{"compound": "crystalline V3ScN4 on amorphous Al2O3", "method": "r2SCAN with HSE06 band edges", "remark": "a learned potential made the glass; doubtful", "p-SBH [eV]": 4.633}
{"compound": "a-B0.8Mg0.2O1.2N0.13/gallium nitride heterojunction", "method": "r2SCAN with hybrid band edges", "remark": "a learned potential made the glass", "valence band offset (barrier for holes from GaN into B0.8Mg0.2O1.2N0.13) [eV]": 1.198}
{"compound": "NiTa/a-HfO2 interface", "method": "r2SCAN with HSE06 band edges", "remark": "a learned potential made the glass; doubtful", "p-SBH [eV]": 4.001}
{"compound": "a-Ti0.6Pr0.4O1.8/gallium nitride heterojunction", "method": "r2SCAN with hybrid band edges", "remark": "a learned potential made the glass; 4f levels left out", "valence band offset (barrier for holes from GaN into Ti0.6Pr0.4O1.8) [eV]": 0.831}
{"compound": "Cd3Bi/a-HfO2 interface", "method": "r2SCAN with HSE06 band edges", "remark": "a learned potential made the glass; doubtful", "p-SBH [eV]": 3.923}
{"compound": "a-SmYO3/gallium nitride heterojunction", "method": "r2SCAN with hybrid band edges", "remark": "a learned potential made the glass; 4f levels left out", "valence band offset (barrier for holes from GaN into SmYO3) [eV]": 1.158}
{"compound": "largely disordered Sr3Mo/a-HfSiO4 interface, with 7 interfacial O atoms per nm²", "method": "r2SCAN with HSE06 band edges", "remark": "a learned potential made the glass; doubtful", "p-SBH [eV]": 5.234}
{"compound": "a-Dy0.6Si0.4O1.24N0.31/gallium nitride heterojunction", "method": "r2SCAN with hybrid band edges", "remark": "a learned potential made the glass; 4f levels left out", "valence band offset (barrier for holes from GaN into Dy0.6Si0.4O1.24N0.31) [eV]": 0.25}
{"compound": "Cu3Ru on amorphous SiO2", "method": "r2SCAN with HSE06 band edges", "remark": "a learned potential made the glass; doubtful", "p-SBH [eV]": 5.12}
{"compound": "fcc platinum(100)/tetragonal lead chlorofluoride (001) Schottky contact", "method": "r2SCAN+rVV10 with HSE06 band edges", "remark": "this method failed a lab check: a barrier's change between two metals on one substrate", "p-SBH [eV]": 2.76}
{"compound": "crystalline tantalum carbide/a-HfO2 interface, with 2 interfacial O atoms per nm²", "method": "r2SCAN with HSE06 band edges", "remark": "a learned potential made the glass; doubtful", "p-SBH [eV]": 3.404}
{"compound": "amorphous Al0.8Nd0.2O1.5 on GaN", "method": "r2SCAN with hybrid band edges", "remark": "a learned potential made the glass; 4f levels left out", "valence band offset (barrier for holes from GaN into Al0.8Nd0.2O1.5) [eV]": 1.444}
{"compound": "a-Ti0.7Al0.3O1.35N0.34/gallium nitride heterojunction", "method": "r2SCAN with hybrid band edges", "remark": "a learned potential made the glass", "valence band offset (barrier for holes from GaN into Ti0.7Al0.3O1.35N0.34) [eV]": 0.05}
{"compound": "InNi/a-HfO2 interface", "method": "r2SCAN with HSE06 band edges", "remark": "a learned potential made the glass; doubtful", "p-SBH [eV]": 3.819}
{"compound": "a-Hf0.5Sc0.5O1.07N0.46/gallium nitride heterojunction", "method": "r2SCAN with hybrid band edges", "remark": "a learned potential made the glass", "valence band offset (barrier for holes from GaN into Hf0.5Sc0.5O1.07N0.46) [eV]": -0.235}
{"compound": "a-Ti0.8Ca0.2O1.8/gallium nitride heterojunction", "method": "r2SCAN with hybrid band edges", "remark": "a learned potential made the glass", "valence band offset (barrier for holes from GaN into Ti0.8Ca0.2O1.8) [eV]": 0.932}